Simulation summary

Calculations on tetragonal ordered Hf0.5Zr0.5O2 (P-4m2) (uniaxial strain ε = +2% along [110]) with SevenNet-0 (machine-learned potential) yield a volume per atom of 12 Å3/atom.
Calculations on rhombohedral ordered PbS0.5Se0.5 (R-3m) (uniaxial strain ε = -0.5% along [1-100]) with DFT (PBE) yield a volume per atom of 28 Å3/atom.